{"compound": "MoAl₄", "space_group": "I4/m", "method": "HSE", "V/N [Å³ per atom]": 15}
{"compound": "CaMgZnAl", "space_group": "F4̄3m", "system": "at 1.5 GPa", "method": "HSE", "V/N [Å³ per atom]": 21}